Calculated properties

Task: estimate the PBEsol result for Ta2RuRhCo2Al2 in P-4m2.
Answer: a 4.256 Å, cell length c 6.067 Å, volumetric mass density 11.14 g/cm³, mean NN distance 2.608 Å and mean separation ⟨d⟩ between tantalum and its 8 closest neighbors 2.613 Å

Task: estimate the SOGGA result for Sr2NiH5 in I4mm (remark: doubtful: it includes the strain energy of another functional's geometry).
Answer: formation energy per atom -0.48 eV atom⁻¹

Q: What does vdW-DF-cx give for the (10-10) surface of MgYZn in P-62m (19.3 Å film)?
A: The average DOS within approximately ±0.2 eV of the Fermi level is 0.925 states/eV per atom.

Q: What does SG4 give for the (11-20) surface of InGaAs2 in R-3m (9.6 Å film)?
A: The work function Φ is 4.53 eV.

Q: What does RS-DDH give for a neutral O vacancy (2-fold site) in scandium silver chromium oxide ScAgCr2O8 in I-4m2 (supercell of 36 atoms) (remark: doubtful)?
A: The calculated maximum bandgap in the neighbourhood of the Fermi energy is 1.772 eV.

Task: estimate the PBEsol result for a thin (110)-oriented layer of Ti-Ta-Bi compound Ti2TaBi (about 12 Å thick, with phosphorus in place of the outermost bismuth).
Answer: average DOS within approximately ±0.2 eV of the Fermi level 0.919 states/eV per atom

Q: What does PET-OMat-S (machine-learned potential) give for CoPd4Pt4 in Cm?
A: The bulk modulus B is 196 GPa.

Q: What does HSE06 give for Sb incorporated on the Nb sublattice (5-fold site) in barium niobium oxide Ba2Nb5O9 in P4/mmm (sublattice concentration 1/10)?
A: The energy of substitution is 5.26 eV.